DFT results

Formula, Case, Theory, Remark, Result
interstitial O near the orthorhombic Hf0.5Zr0.5O2(100)/amorphous Al2O3 interface, "d = 4.1 Å from interface 1 into a-Al2O3, bonding: 3 Al (q = 0), 3 Al (q = -2)", HSE06, one site in one model, "net spin moment (charge state -2) 0.00 μB; length of the O atom's shortest bond, to Al (charge state -2) 1.763 Å; intrinsic atomic orbital (IAO) charge of the O atom (charge state -2) -0.91 e"
H_i near Al2O3/In-terminated InAs(001), "2.1 Å into the InAs from interface 2, the lower cation-terminated (001) face of InAs against Al2O3, bonded to 1 As at charge +1, bonded to 1 In at charge -1", HSE06, one site in one model, "net spin moment (charge state -1) 0.00 μB; length of the H atom's shortest bond, to In (charge state -1) 1.726 Å; intrinsic atomic orbital (IAO) charge of the H atom (charge state -1) -0.14 e"
interstitial H near the interfaces of HfO2 over SiO2 on Si(001), "in a-SiO2 at a distance of 1.3 Å from interface 1, where the upper Si(001) surface meets SiO2, attached to 1 Si when q = +1 and 1 Si when q = -1", HSE06, one site in one model; its rebonding leaves an atom further out short of a bond, "net spin moment (charge state +1) 0.00 μB; length of the H atom's shortest bond, to Si (charge state +1) 1.474 Å; intrinsic atomic orbital (IAO) charge of the H atom (charge state +1) -0.14 e"
V_O defect in the vicinity of the interface between Al2O3 and the As-terminated (001) surface of In0.5Ga0.5As, "3.6 Å into the amorphous Al2O3 from interface 2, the lower As-terminated (001) face of In0.5Ga0.5As against Al2O3, at a site bonded to 3 Al", HSE06, one site in one model, "net spin moment (charge state 0) 0.00 μB; shortest distance across the vacancy, Al-Al (charge state 0) 2.69 Å"
N on O's site near the interface of SiO2 on Si3N4, "0.3 Å into the amorphous SiO2 from interface 2, at a site bonded to 2 Si", HSE06, one site in one model, "net spin moment (charge state -1) 0.00 μB; length of the N atom's shortest bond, to Si (charge state -1) 1.658 Å; intrinsic atomic orbital (IAO) charge of the N atom (charge state -1) -1.15 e"
nitrogen substituting for oxygen near the interface of amorphous Al2O3 on amorphous In3GaZn2O8, "a-In3GaZn2O8 side, 2.4 Å from interface 1, local coordination 2 Ga + 1 Zn", HSE06, one site in one model, "net spin moment (charge state +3) 2 μB; length of the N atom's shortest bond, to O (charge state +3) 1.214 Å; intrinsic atomic orbital (IAO) charge of the N atom (charge state +3) -0.16 e; largest Hirshfeld spin of one atom, on O (charge state +3) 0.82 μB"
O vacancy with added 2 H near the interface of amorphous Al2O3 on SnO(001), at a depth of 2.7 Å in the SnO from interface 1, HSE06+D3(BJ), one site in one model, net spin moment (charge state 0) 0.00 μB
C_Si substitutional defect near the SiO2-on-4H-SiC polar-face interfaces (model 3), "4H-SiC(000-1)/SiO2, C face, interface 2, 1.6 Å inside the SiC, site coordination 4 C", HSE06, one site in one model, "net spin moment (charge state +2) 0.00 μB; length of the C atom's shortest bond, to C (charge state +2) 1.462 Å; intrinsic atomic orbital (IAO) charge of the C atom (charge state +2) 0.10 e"
"1H-MoS2 monolayer (free-standing) with two nearest-possible S vacancies on opposite faces, plus one H atom", TS geometry for crossing the membrane, RPBE-D3(0) on r2SCAN+rVV10 geometries, -, net spin moment 1 μB
an extra Rh atom in amorphous SiOₓ with x = 1.75, "charge +1, mean over cells", r²SCAN, the glass is a bond-switching model, net spin moment (at the start of migration) 0.0 μB; distance from Rh to its nearest atom (at the start of migration) 2.16 Å; strain energy of the glass (at the start of migration) 5.12 eV
oxygen vacancy with an added hydrogen atom near the interface of Al2O3 deposited on Al0.25Ga0.75N(0001), "Al2O3/Al0.25Ga0.75N interface #1 (Ga-polar, (0001)), 0.8 Å on the amorphous Al2O3 side", HSE06, one site in one model, "net spin moment (charge state +1) 0.00 μB; length of the H atom's shortest bond, to Ga (charge state +1) 1.667 Å; intrinsic atomic orbital (IAO) charge of the H atom (charge state +1) -0.19 e"
interstitial H near the interface of GeO2 on Ge(001), "5.0 Å into the amorphous GeO2 from interface 1, bonded to 1 O at charge +1, bonded to 1 O at charge -1", HSE06, "one site in one model; the H stays a proton, with its electrons on the stack's own atoms", "net spin moment (charge state 0) 1 μB; length of the H atom's shortest bond, to O (charge state 0) 0.965 Å; intrinsic atomic orbital (IAO) charge of the H atom (charge state 0) 0.41 e; largest Hirshfeld spin of one atom, on Ge (charge state 0) 0.54 μB"
lone N atom on free-standing monolayer h-BN with one B vacancy whose 3 bordering atoms are exchanged for O, at the landing position, rev-vdW-DF2 on r2SCAN+rVV10 geometries, -, net spin moment 3 μB
oxygen vacancy with incorporated fluorine near the interface between amorphous HfO2 and the amorphous Al2O3 beneath it, 0.9 Å from interface 1 on the amorphous HfO2 side, HSE06, one site in one model, "net spin moment (charge state +1) 0.00 μB; length of the F atom's shortest bond, to Al (charge state +1) 1.795 Å; intrinsic atomic orbital (IAO) charge of the F atom (charge state +1) -0.49 e"
"interfacial N dangling bond backed by two Si and one Ga, with F added, in Si3N4 on the polar faces of Al0.25Ga0.75N", 1.1 Å deep in a-Si3N4 beyond interface no. 1 (metal-polar Al0.25Ga0.75N(0001)), HSE06, one site in one model; the passivant also bonds to other atoms, "net spin moment (charge state +2) 0.00 μB; length of the F atom's shortest bond, to N (charge state +2) 1.414 Å; intrinsic atomic orbital (IAO) charge of the F atom (charge state +2) -0.17 e"
Co on W's site beside an adatom of H in free-standing monolayer 2H-WSe2, -, HSE06, "such sites, shapes and spins missed their lab check", "net spin moment (charge +1) 1 μB; distance from the Co atom to its nearest neighbour, Se (charge +1) 2.32 Å; Bader charge of the Co atom (charge +1) 0.51 e; distance from the H atom to its nearest neighbour, Se (charge +1) 1.48 Å; height of the H atom above the sheet's outer atomic plane (charge +1) 1.20 Å; Bader charge of the H atom (charge +1) -0.08 e"
H_i near Al2O3/As-terminated GaAs(001), "7.3 Å into the GaAs from interface 2, the lower As-terminated (001) face of GaAs against Al2O3, bonded to 1 As + 1 Ga at charge +1, bonded to 1 Ga at charge -1", HSE06, one site in one model; its depth differs with its charge, "net spin moment (charge state -1) 0.00 μB; length of the H atom's shortest bond, to Ga (charge state -1) 1.670 Å; intrinsic atomic orbital (IAO) charge of the H atom (charge state -1) -0.19 e"
substitutional nitrogen (N_O) with additional hydrogen near the a-HfO2/a-In3GaZn2O8 heterointerface, 2.6 Å from interface 1 on the amorphous In3GaZn2O8 side, HSE06, one site in one model; the passivant doesn't stay bonded at the defect, "net spin moment (charge state +5) 1 μB; largest Hirshfeld spin of one atom, on N (charge state +5) 0.56 μB"
interstitial In near the interface of amorphous Al2O3 on amorphous InGa3Zn2O8, "1.7 Å into the amorphous InGa3Zn2O8 from interface 1, bonded to 5 O at charge +3, bonded to 3 O + 1 Zn at charge +1", HSE06, one site in one model, "net spin moment (charge state +3) 0.00 μB; length of the In atom's shortest bond, to O (charge state +3) 2.039 Å; intrinsic atomic orbital (IAO) charge of the In atom (charge state +3) 1.21 e"
"vacant O site with H and F introduced, near the interface of amorphous HfO2 on amorphous InGaZnO4", 5.7 Å from interface 1 on the amorphous HfO2 side, HSE06, one site in one model, net spin moment (charge state 0) 0.00 μB
interstitial H near the interface of amorphous HfO2 on monolayer WSe2, "0.3 Å into the monolayer WSe2 from interface 2, bonded to 1 O at charge +1, bonded to 1 Se at charge -1", HSE06+D3(BJ), one site in one model, "net spin moment (charge state 0) 1 μB; length of the H atom's shortest bond, to Se (charge state 0) 1.538 Å; intrinsic atomic orbital (IAO) charge of the H atom (charge state 0) 0.02 e; largest Hirshfeld spin of one atom, on W (charge state 0) 0.62 μB"
B on Si's site with added H near the interface of pseudomorphic Si0.75Ge0.25 on Si(001), "3.4 Å deep in Si, measured from interface 1", HSE06, one site in one model; the passivant doesn't stay bonded at the defect, net spin moment (charge state -2) 0.00 μB
near-interface V_O in a Hf0.5Zr0.5O2/SiO2/Si(001) heterostructure, "3.6 Å into the amorphous Hf0.5Zr0.5O2 from interface 2, the first interface of SiO2 with Hf0.5Zr0.5O2, at a site bonded to 1 Hf + 3 Zr", HSE06, one site in one model, "net spin moment (charge state +1) 1 μB; shortest distance across the vacancy, Zr-Hf (charge state +1) 3.17 Å; largest Hirshfeld spin of one atom, on Zr (charge state +1) 0.35 μB"
"O vacancy–F complex in the interface region of SiO2 on Si(001), model no. 3", 0.4 Å from interface 1 on the amorphous SiO2 side, HSE06, one site in one model; the passivant doesn't stay bonded at the defect; its rebonding leaves an atom further out short of a bond; its depth differs with its charge, "net spin moment (charge state -1) 0.00 μB; length of the F atom's shortest bond, to Si (charge state -1) 1.578 Å; intrinsic atomic orbital (IAO) charge of the F atom (charge state -1) -0.55 e"
interstitial O near the interface of orthorhombic Hf0.5Zr0.5O2(100) on amorphous SiO2, "0.8 Å into the amorphous SiO2 from interface 2, bonded to 1 O + 1 Si at charge +2, bonded to 1 Hf + 2 Si at charge -2", HSE06, one site in one model; its rebonding leaves an atom further out short of a bond, "net spin moment (charge state +2) 0.00 μB; length of the O atom's shortest bond, to O (charge state +2) 1.395 Å; intrinsic atomic orbital (IAO) charge of the O atom (charge state +2) -0.45 e"
oxygen-vacancy–hydrogen complex near the interface of m-HfO2(001) grown on a-SiO2, 0.6 Å from interface 1 on the amorphous SiO2 side, HSE06, one site in one model; its rebonding leaves an atom further out short of a bond, "net spin moment (charge state -1) 0.00 μB; length of the H atom's shortest bond, to Si (charge state -1) 1.660 Å; intrinsic atomic orbital (IAO) charge of the H atom (charge state -1) -0.25 e"
O_i near the a-La2O3/a-SiO2 interface, "3.3 Å from interface 1 in a-La2O3, coordinated by 3 La and 1 O in the 0 charge state and by 4 La in the -2 charge state", HSE06, one site in one model; the defect moves or rebonds away from this site, "net spin moment (charge state -2) 0.00 μB; length of the O atom's shortest bond, to La (charge state -2) 2.337 Å; intrinsic atomic orbital (IAO) charge of the O atom (charge state -2) -0.79 e"
an extra Ga atom in silicon-rich hydrogenated amorphous silicon nitride (SiN:H) with 13% H, "charge +1, mean over cells' lowest sites", r²SCAN, the glass is a bond-switching model, net spin moment 0.0 μB
defect-free freestanding 1H-WS2 monolayer with one P atom on it, at the landing position, RPBE-D3(0) on r2SCAN+rVV10 geometries, -, net spin moment 1 μB
hafnium on the silicon site near the HfO2/silicon(001) interface, "0.4 Å into a-HfO2 from interface 2 (lower Si(001)/a-HfO2 interface), site bonded to 2 O and 2 Si", HSE06, one site in one model, "net spin moment (charge state +1) 1 μB; length of the Hf atom's shortest bond, to O (charge state +1) 1.836 Å; intrinsic atomic orbital (IAO) charge of the Hf atom (charge state +1) 1.40 e; largest Hirshfeld spin of one atom, on Si (charge state +1) 0.41 μB"
nitrogen vacancy (V_N) in the vicinity of the HfO2/GaN(0001) interface, "4.1 Å into the GaN from interface 1 (Ga-face (0001) GaN against HfO2), site bonded to 4 Ga", HSE06, one site in one model, "net spin moment (charge state -1) 0.00 μB; shortest distance across the vacancy, Ga-Ga (charge state -1) 2.64 Å"
H interstitial near the Ge(001) interface with Al2O3, "2.2 Å into the amorphous Al2O3 from interface 2, the lower (001) face of Ge against Al2O3, bonded to 1 O at charge +1, bonded to 1 O at charge -1", HSE06, "one site in one model; the H stays a proton, with its electrons on the stack's own atoms", "net spin moment (charge state -1) 0.00 μB; length of the H atom's shortest bond, to O (charge state -1) 0.983 Å; intrinsic atomic orbital (IAO) charge of the H atom (charge state -1) 0.38 e"